Q: What does r²SCAN give for ZnSnF4 [P-1]?
A: The average electron effective mass is 0.69 m_0.

Q: What does r2SCAN+rVV10 give for CaSbS2I [C2/m]?
A: The average electron effective mass is 0.47 m_0.

Task: estimate the r²SCAN result for Sr5V3O13 [P63/m].
Answer: average electron effective mass 20.00 m_0

Task: estimate the r2SCAN+U result for Fe2OF3 [Amm2].
Answer: average electron effective mass 24.00 m_0

Q: What does r2SCAN+rVV10 give for K2Pu2ZrSe6 [C2/m]?
A: The average electron effective mass is 5.10 m_0.

Q: What does r²SCAN give for Nd(S2O7)(HSO4) [P21/c]?
A: The average electron effective mass is 3.60 m_0.

Task: estimate the r2SCAN+rVV10 result for C12H9ClN2O2Ru [P-1].
Answer: average electron effective mass 6.20 m_0

Task: estimate the r2SCAN+rVV10 result for Sb2OF8 [C2/m].
Answer: average electron effective mass 0.72 m_0

Q: What does r²SCAN give for BaBe(PO4)F [Cc]?
A: The average electron effective mass is 0.50 m_0.

Task: estimate the r2SCAN+rVV10 result for Rb2LiGaBr6 [Fm-3m].
Answer: average electron effective mass 0.38 m_0

Q: What does r²SCAN give for Ca5P3F [P63/mcm]?
A: The average electron effective mass is 1.50 m_0.

Task: estimate the r2SCAN+U result for MnFe3(PO4)4 [Pm].
Answer: average electron effective mass 2.70 m_0

Q: What does r2SCAN+rVV10 give for Cu3(TeO3)2Cl2 [C2/m]?
A: The average electron effective mass is 1.60 m_0.

Q: What does r²SCAN give for TbHoO2(CN2) [P3m1]?
A: The average electron effective mass is 0.74 m_0.

Task: estimate the r2SCAN+rVV10 result for CsNaNbBr6 [P-31c].
Answer: average electron effective mass 3.90 m_0

Task: estimate the r2SCAN+rVV10 result for Sr2P3 [P21/c].
Answer: average electron effective mass 0.94 m_0